Simulation summary

Formula & System & Functional & Remark & Result \\
\hline
the reaction CCC* → C2* + C* on Al-terminated Al3Ta(110) & - & harmonic transition-state theory on rev-vdW-DF2 & this method missed its lab check on barriers; the surface itself rearranges & log10 of the forward rate constant in s⁻¹ at 200 °C -16.9; log10 of the forward rate constant in s⁻¹ at 300 °C -11.6; log10 of the forward rate constant in s⁻¹ at 400 °C -7.9; log10(k$_{rev}$/s⁻¹) at 300 °C, per site at unit coverages 6.1 \\
the reaction Ti(N(CH3)2)2Cl2* + Al(CH3)2* → Ti(N(CH3)2)2Cl* + Al(CH3)2Cl* on Al-terminated γ-TiAl(110) & - & harmonic transition-state theory on RPBE//rev-vdW-DF2 & - & lg(k$_{f}$/s⁻¹) at 200 °C, site-normalised, unit coverages 4.0; lg(k$_{f}$/s⁻¹) at 300 °C, site-normalised, unit coverages 5.4; lg(k$_{f}$/s⁻¹) at 400 °C, site-normalised, unit coverages 6.3; log10(k$_{rev}$/s⁻¹) at 300 °C, per site at unit coverages 1.6 \\
loss of one H atom from adsorbed CH$_{3}$C(CH$_{2}$)NC to the Ni/Si-terminated NiSi(111) surface, leaving CH$_{2}$C(CH$_{2}$)NC* and H* & - & harmonic transition-state theory on r²SCAN+rVV10//rev-vdW-DF2 & the same calculation in rev-vdW-DF2 missed its lab check on barriers; the surface itself rearranges; the barrier may be far too high, as the path may not begin at the reactant's lowest pose & log10 of the forward rate constant in s⁻¹ at 200 °C -1.2; log10 of the forward rate constant in s⁻¹ at 300 °C 1.3; log10 of the forward rate constant in s⁻¹ at 400 °C 3.1 \\
H-transfer step N$_{2}$H$_{4}$(ad) + hfac(ad) → NH$_{2}$NH(ad) + hfacH(ad) on the (211) facet of Rh & Hhfac: hexafluoroacetylacetone (enol), hfac: hexafluoroacetylacetonate & harmonic transition-state theory on r²SCAN+rVV10//rev-vdW-DF2 & the same calculation in rev-vdW-DF2 missed its lab check on barriers; a lower minimum lies just before the saddle; the slab's lower magnetic state isn't used & lg(k$_{f}$/s⁻¹) at 200 °C, site-normalised, unit coverages 8.3; lg(k$_{f}$/s⁻¹) at 300 °C, site-normalised, unit coverages 9.0; lg(k$_{f}$/s⁻¹) at 400 °C, site-normalised, unit coverages 9.5 \\